HSE06 hybrid DFT run on HfPoS in P3m1, #156 finished: bandgap calculated with spin–orbit coupling (SOC) = 0.00 eV
r2SCAN shifted to the HSE06 gap run on ZnSbF7 in Imma, #74 finished: long-wavelength refractive index = 1.40, optical permittivity ε_opt = 1.97, 589 nm refractive index = 1.41, birefringence in the long-wavelength limit = 0.006, optical birefringence at 589 nm = 0.006, Abbe number = 77
r2SCAN meta-GGA run on Cu2ZnSiSe2S2 in C2, #5 finished: B/G = 2.29, longitudinal elastic wave velocity (vl) = 5.16 km s⁻¹, transverse acoustic velocity = 2.71 km s⁻¹, Debye-averaged speed of sound = 3.03 km s⁻¹, characteristic Debye temperature Θ = 336 K, minimal lattice thermal conductivity (k_min) = 0.81 W/mK
r2SCAN meta-GGA run on Ca3C3Cl2 in Cmcm, #63 finished: elastic stiffness constant C11 = 117 GPa, elastic stiffness constant C12 = 33.7 GPa, elastic stiffness constant C13 = 26.0 GPa, elastic stiffness constant C22 = 104 GPa, elastic stiffness constant C23 = 33.4 GPa, elastic stiffness constant C33 = 160 GPa
r2SCAN meta-GGA run on CoNi2Cu2 in P-3m1, #164 finished: CIELAB lightness L* = 84, color coordinate a* = 1, CIELAB b* = 3, C* = 3
r2SCAN+rVV10 run on Rb3K4LiCl8 in C2/m finished: electric field gradient (EFG) Vzz at lithium nuclei = 0.082 ×10²¹ V/m², EFG asymmetry (Li) = 0.18, abs(CQ) for Li = 0.079 MHz, highest NQR transition frequency for Li = 0.040 MHz
r2SCAN meta-GGA run on MgNi6Si6 in P6/mmm finished: volume-normalised absorption cross-section of a small spherical particle in water over 400–700 nm = 15 μm²/μm³, volume-normalised absorption cross-section of a small spherical particle in water over 700–1350 nm = 5.1 μm²/μm³
r2SCAN+rVV10 run on CsKNbSeS2 in P-1 finished: E_hull = 49 meV/atom, atomisation energy per atom = 4.28 eV atom⁻¹, mass per unit volume = 3.42 g cm⁻³
r2SCAN meta-GGA run on YScNiRu in F-43m, #216 finished: magnetic moment per atom = 0.1 μ_B/atom
r2SCAN+rVV10 shifted to the HSE06 gap run on Rb2LaYSe4 in P2/m, #10 finished: refractive index at 589 nm normal to the ab plane = 2.29, refractive index nb at 589 nm = 2.43, refractive index along the a axis at 589 nm = 2.44
r2SCAN meta-GGA run on LiBaB9O15 in R3c, #161 finished: electric field gradient (EFG) Vzz at lithium nuclei = 0.30 ×10²¹ V/m², EFG asymmetry (Li) = 0.00, abs(CQ) for Li = 0.289 MHz, highest NQR transition frequency for Li = 0.144 MHz, electric field gradient (EFG) Vzz at barium nuclei = 9.12 ×10²¹ V/m², EFG asymmetry (Ba) = 0.00
r2SCAN meta-GGA run on Ca3RhPd in Fmmm finished: free-carrier plasma frequency = 4.07 eV, r.m.s. Fermi speed = 6.09 ×10⁵ m/s, product of resistivity and mean free path = 18.7 ×10⁻¹⁶ Ω m², lowest Drude plasma frequency = 3.14 eV, maximum Drude plasma frequency = 5.04 eV, ρλ product along the best axis = 13.6 ×10⁻¹⁶ Ω m²
r2SCAN meta-GGA run on RhPt3In2 in Pmc21 finished: free-carrier plasma frequency = 3.08 eV, r.m.s. Fermi speed = 3.17 ×10⁵ m/s, product of resistivity and mean free path = 19.8 ×10⁻¹⁶ Ω m², lowest Drude plasma frequency = 2.46 eV, maximum Drude plasma frequency = 3.89 eV, ρλ product along the best axis = 14.4 ×10⁻¹⁶ Ω m²
r2SCAN+rVV10 run on MgAgSb in F-43m, #216 finished: free-carrier plasma frequency = 2.52 eV, r.m.s. Fermi speed = 6.68 ×10⁵ m/s, product of resistivity and mean free path = 52.7 ×10⁻¹⁶ Ω m²
r2SCAN+U run on Na2Ni3(PO4)2(OH)2 in C2/m, #12 finished: mean Bader charge on sodium atoms = 0.90 e, mean Bader charge on nickel atoms = 1.38 e, mean Bader charge on hydrogen atoms = 0.64 e, mean Bader charge on phosphorus atoms = 3.85 e, mean Bader charge on oxygen atoms = -1.49 e
r2SCAN meta-GGA run on ScVFe2 in P4/mmm, #123 finished: elastic stiffness constant C11 = 178 GPa, elastic stiffness constant C12 = 56.6 GPa, elastic stiffness constant C13 = 59.7 GPa, elastic stiffness constant C33 = 154 GPa, elastic stiffness constant C44 = 54.0 GPa, elastic stiffness constant C66 = 61.5 GPa
r2SCAN+rVV10 run on Cs2CaCdAs2 in P-4m2, #115 finished: ab-plane effective electron mass = 0.16 mₑ, effective mass of electrons along the crystallographic c axis = 0.37 mₑ
r2SCAN+rVV10 shifted to the HSE06 gap run on TlPaI6 in C2/m, #12 finished: long-wavelength refractive index = 2.19, optical permittivity ε_opt = 4.81, 589 nm refractive index = 2.39, birefringence in the long-wavelength limit = 0.084, optical birefringence at 589 nm = 0.126, direct-transition absorption onset at α = 1 × 10⁴ cm⁻¹ = 2.69 eV
r2SCAN meta-GGA run on K2Cd2IrO6 in C2/m, #12 finished: Ir–O nearest-neighbor distance = 1.94 angstrom, Cd–O nearest-neighbor distance = 2.29 angstrom, K–O nearest-neighbor distance = 2.66 angstrom
r2SCAN shifted to the HSE06 gap run on Sm3Tb(PO4)4 in Cm, #8 (remark: 4f levels left out) finished: direct-transition absorption onset at α = 1 × 10⁴ cm⁻¹ = 7.79 eV, computed E_onset − Eg = 0.16 eV, direct-transition absorption onset at α = 10 × 10⁴ cm⁻¹ = 8.04 eV, direct optical absorption coefficient α at λ = 589 nm = 0.00 per μm, limiting efficiency of a 0.5-micrometre-thick solar cell based on the direct absorption spectrum = 0.0 %
r2SCAN meta-GGA run on Y2FeAuC in P4/mmm, #123 finished: worst-axis resistivity scaling figure of merit ρ0 × λ = 24.8 ×10⁻¹⁶ Ω m²
r2SCAN meta-GGA run on PdAg2F in P-6m2 finished: volume-normalised absorption cross-section of a small spherical particle in water over 400–700 nm = 27 μm²/μm³, volume-normalised absorption cross-section of a small spherical particle in water over 700–1350 nm = 8.9 μm²/μm³
r2SCAN+rVV10 run on LaBi2Cu2O4Te2 in I4/mmm, #139 finished: Fermi-level density of states = 0.18 per eV per atom
r2SCAN meta-GGA run on Ni8Pt6Al in P-1 finished: magnitude of the spin contribution to the nickel magnetic moment in the presence of SOC = 0.80 μ_B, magnitude of the spin contribution to the platinum magnetic moment in the presence of SOC = 0.29 μ_B, total spin magnetic moment with spin-orbit coupling = 7.50 μB per formula unit
r2SCAN+rVV10 shifted to the HSE06 gap run on Ca5Si2Te2 in Cmce, #64 finished: long-wavelength refractive index = 3.06, optical permittivity ε_opt = 9.37, 589 nm refractive index = 3.80, birefringence in the long-wavelength limit = 0.130, optical birefringence at 589 nm = 0.232, direct-transition absorption onset at α = 1 × 10⁴ cm⁻¹ = 1.63 eV
r2SCAN+U run on KMoF6 in Immm, #71 finished: E_hull = 20 meV/atom, mass per unit volume = 2.22 g cm⁻³
r2SCAN+rVV10 run on Co2SeS in P2 finished: elastic stiffness constant C44 = 16.3 GPa, elastic stiffness constant C55 = 47.3 GPa, elastic stiffness constant C66 = 16.7 GPa, elastic stiffness constant C15 = 11.2 GPa, elastic stiffness constant C25 = 3.7 GPa, elastic stiffness constant C35 = 19.6 GPa
r2SCAN meta-GGA run on Ag2SeO3 in P21/c, #14 finished: electric field gradient (EFG) Vzz at selenium nuclei = -32.7 ×10²¹ V/m², EFG asymmetry (Se) = 0.03
r2SCAN + SOC run on BaBi2Ga2O7 in C2, #5 finished: valence-band spin splitting Δv = 25 meV, coefficient α of the SOC-induced valence-band spin splitting = 0.13 eV Å, spin-splitting energy ΔE (CB) = 10 meV
r2SCAN meta-GGA run on MnGeOS in Pbca finished: mean Bader charge on manganese atoms = 1.22 e, mean Bader charge on germanium atoms = 1.16 e, mean Bader charge on oxygen atoms = -1.29 e, mean Bader charge on sulfur atoms = -1.10 e
r2SCAN+rVV10 run on CaInSe2 in P4/mmm finished: Ca 3d PDOS at EF (states/eV/Ca atom) = 0.044, In 5s PDOS at EF (states/eV/In atom) = 0.46, In 5p PDOS at EF (states/eV/In atom) = 0.14, Se 4p PDOS at EF (states/eV/Se atom) = 0.21
r2SCAN shifted to the HSE06 gap run on Na3Tl(NO3)4 in R32, #155 finished: direct-transition absorption onset at α = 1 × 10⁴ cm⁻¹ = 4.83 eV, computed E_onset − Eg = 0.00 eV, direct-transition absorption onset at α = 10 × 10⁴ cm⁻¹ = 4.93 eV, direct optical absorption coefficient α at λ = 589 nm = 0.00 per μm, limiting efficiency of a 0.5-micrometre-thick solar cell based on the direct absorption spectrum = 0.0 %